{"formula": "GeO2/Ge(001) interface with a nearby oxygen vacancy", "case": "1.9 Å into the amorphous GeO2 from interface 1, at a site bonded to 2 Ge", "xc": "DFT (r2SCAN)", "remark": "one site in one model; shallow levels aren't counted", "stable charge across the gap of Ge [e]": 0.00}
{"formula": "near-interface Ge dangling bond (Ge_3 back-bonds) with added OH, Al2O3 on Ge(001)", "case": "0.3 Å into the Ge from interface 1, the upper (001) face of Ge against Al2O3", "xc": "DFT (r2SCAN)", "remark": "one site in one model; shallow levels aren't counted; a lower structure may be missing; the passivant also bonds to other atoms; includes a wider rearrangement of the stack", "stable charge across the gap of Ge [e]": 0.00}